Calculated properties

* Sr5CaSb4 [C2/m, no. 12]: r2SCAN+rVV10 Pugh's ratio B/G 2.21, compressional wave velocity 3.32 km/s, transverse speed of sound 1.77 km/s, v_m 1.97 km/s, T_Debye 175 K, κ_L,min 0.34 W/(m·K)
* Ca2MgAl [P4/mmm, no. 123]: DFT-r2SCAN imaginary dielectric function ε_2 (interband only) at 3 eV 7.0, imaginary dielectric function ε_2 (interband only) at 5 eV 2.8
* La2CoGe [P21/m, no. 11]: DFT-r2SCAN distance between the nearest lanthanum and cobalt atoms 2.39 Å, distance between the nearest cobalt and germanium atoms 2.47 Å
* Cs2KCmF6 [P-1, no. 2]: DFT-r2SCAN total magnetic moment 7 μB per formula unit, μ_0M 0.37 T
* MgAg3Zn [C2/c, no. 15]: DFT-r2SCAN unscreened Drude plasma energy 7.95 eV, minimum principal-axis bare plasma energy ħω_p,min 7.00 eV, energy of the lowest plasmon mode 8.06 eV, Q_LSP (−ε′/ε″) at 633 nm 2.3, α_s (opaque sample) 17 %, visible light transmittance of a 10 nm film 40 %
* Co2CrO5 [C2/c, no. 15]: r2SCAN+U distance between the nearest chromium and oxygen atoms 1.83 Å, distance between the nearest cobalt and oxygen atoms 1.85 Å
* Cu2U3S7 [P63, no. 173]: DFT-r2SCAN calculated minimum direct band gap 0.47 eV, calculated band gap including spin-orbit coupling 0.36 eV
* Ba3CaNi [Pm-3m, no. 221]: DFT-r2SCAN imaginary dielectric function ε_2 (interband only) at 0.5 eV 33, imaginary dielectric function ε_2 (interband only) at 0.75 eV 37, imaginary dielectric function ε_2 (interband only) at 1 eV 27, imaginary dielectric function ε_2 (interband only) at 1.25 eV 23, imaginary dielectric function ε_2 (interband only) at 1.5 eV 14, imaginary dielectric function ε_2 (interband only) at 2 eV 9.8
* BaMg2In3 [Cmcm]: DFT-r2SCAN L* 85, a* value 0.00, CIELAB b* 0.00, colour coordinate C* (CIELAB) 0.00
* YRuGa3 [Pm-3m]: DFT-r2SCAN unscreened Drude plasma energy 3.43 eV, energy of the lowest plasmon mode 16.03 eV, α_s (opaque sample) 47 %, visible light transmittance of a 10 nm film 20 %, mean imaginary part of the interband dielectric function from 800 to 2500 nm 22
* Y10Sb3Te3 [P-62m, no. 189]: r2SCAN+rVV10 main component V_zz of the EFG tensor at Sb 4.45 ×10²¹ V/m², η_Q(Sb) 0.36, modulus of the antimony nuclear quadrupole coupling e²Qq/h 58.5 MHz, max. NQR freq. (Sb) 17.1 MHz, main component V_zz of the EFG tensor at Te 1.40 ×10²¹ V/m², η_Q(Te) 0.12
* HgMnI2 [R-3m, no. 166]: r2SCAN+U+rVV10 shifted to the HSE06 gap optical absorption edge at 1 μm⁻¹ (direct transitions only) 3.08 eV, calculated blueshift of the absorption onset from the bandgap 0.27 eV, optical absorption edge at 10 μm⁻¹ (direct transitions only) 3.61 eV, direct optical absorption coefficient α at λ = 589 nm 0.00 per μm, ideal solar cell efficiency η (thickness L = 0.5 μm, direct absorption) 3.0 %
* Y2Sc4S9 [P-3c1]: DFT-r2SCAN energy separation between the two highest valence bands 0.00 eV
* Ac2C2I [C2/c]: r2SCAN+rVV10 main component V_zz of the EFG tensor at Ac -11.1 ×10²¹ V/m², η_Q(Ac) 0.26, main component V_zz of the EFG tensor at C -3.72 ×10²¹ V/m², η_Q(C) 0.57, main component V_zz of the EFG tensor at I 9.02 ×10²¹ V/m², η_Q(I) 0.86
* Ca3Nb4O12F2 [R-3m, no. 166]: r2SCAN shifted to the HSE06 gap refractive index at 589 nm (E ⊥ c) 2.18, n (E ∥ c, λ = 589 nm) 2.09
* Hf2Ge [P-62m, no. 189]: DFT-r2SCAN mean net atomic charge of Hf from Bader analysis 0.97 e, mean net atomic charge of Ge from Bader analysis -1.94 e
* Ca2Mg3Pt2Sn [Cm, no. 8]: DFT-r2SCAN volume-normalised absorption cross-section of a small spherical particle in water over 400–700 nm 25 μm²/μm³, volume-normalised absorption cross-section of a small spherical particle in water over 700–1350 nm 5.8 μm²/μm³
* Tl2Y2ZrSe6 [C2/m, no. 12]: r2SCAN+rVV10 mean net atomic charge of Tl from Bader analysis 0.61 e, mean net atomic charge of Y from Bader analysis 1.94 e, mean net atomic charge of Zr from Bader analysis 2.07 e, mean net atomic charge of Se from Bader analysis -1.20 e
* V3IBr7 [Cm]: DFT-HSE06 calculated band gap 1.2 eV
* Sr2CaTe3 [Immm, no. 71]: r2SCAN+rVV10 stiffness coefficient c11 69.0 GPa, stiffness coefficient c12 11.6 GPa, stiffness coefficient c13 33.9 GPa, stiffness coefficient c22 90.4 GPa, stiffness coefficient c23 11.6 GPa, stiffness coefficient c33 69.3 GPa
* YMn2PN [Cmcm, no. 63]: DFT-r2SCAN number of electrons in occupied 2p states per N atom 4.2, normalized first moment of the occupied N 2p projected density of states about E_F -4.52 eV
* La3Ag2Al [P4/mmm, no. 123]: DFT-r2SCAN imaginary dielectric function ε_2 (interband only) at 0.5 eV 54, imaginary dielectric function ε_2 (interband only) at 0.75 eV 41, imaginary dielectric function ε_2 (interband only) at 1 eV 34, imaginary dielectric function ε_2 (interband only) at 1.25 eV 32, imaginary dielectric function ε_2 (interband only) at 1.5 eV 30, imaginary dielectric function ε_2 (interband only) at 2 eV 16
* CuAu5Ga4 [C2/m, no. 12]: DFT-r2SCAN volume 18 Å³ per atom
* Ba5Ti4MoO15 [Cmmm, no. 65]: r2SCAN+U distance between the nearest titanium and oxygen atoms 1.97 Å, distance between the nearest molybdenum and oxygen atoms 2.00 Å, distance between the nearest barium and oxygen atoms 2.79 Å
* Rb4PbP2S8 [Ibam]: r2SCAN+rVV10 ΔE_hull 0.0 meV atom⁻¹, cohesive energy E_c 3.58 eV per atom, mass density 3.54 g/cc, formation energy per atom including spin-orbit coupling -1.024 eV per atom
* CsSb2O4(PO4) [C2/m, no. 12]: DFT-r2SCAN distance between the nearest phosphorus and oxygen atoms 1.51 Å, distance between the nearest antimony and oxygen atoms 1.93 Å, distance between the nearest cesium and oxygen atoms 3.08 Å
* Li3Ce3HfSe8 [R-3m, no. 166]: r2SCAN+rVV10 magnetic moment at the Ce site 1.01 Bohr magnetons
* KFeCl4 [Pnna, no. 52]: r2SCAN+U+rVV10 avg. Bader vol. (K) 20.7 Å3, avg. Bader vol. (Fe) 11.0 Å3, avg. Bader vol. (Cl) 33.7 Å3
* Ta2NbCr [P4/mmm, no. 123]: DFT-r2SCAN reflectance at 450 nm 53 %, reflectance at 550 nm 53 %, reflectance at 633 nm 56 %, reflectance at 650 nm 57 %
* Cu2CdSiSe4 [Pmn21, no. 31]: DFT-r2SCAN main component V_zz of the EFG tensor at Si 0.20 ×10²¹ V/m², η_Q(Si) 0.67
* Rb2MoCl6 [R-3m, no. 166]: r2SCAN+U+rVV10 electron density-of-states effective mass 4.3 m0, effective density of states in the conduction band at 300 K 2.3e+20 cm^-3, splitting between the lowest CB and the next like-spin CB 1.14 eV, effective mass of holes 4.9 m0, hole DOS mass m_dh 5.4 m0, valence band effective density of states N_v at 300 K 3.2e+20 cm^-3
* SrSeF6 [R-3m, no. 166]: DFT-r2SCAN band-gap shift per unit pressure -10.1 meV/GPa, calculated hydrostatic deformation potential of the gap (dE_g/dlnV) 0.64 eV, calculated dE_g^dir/d ln V 0.51 eV, bulk modulus B 63.2 GPa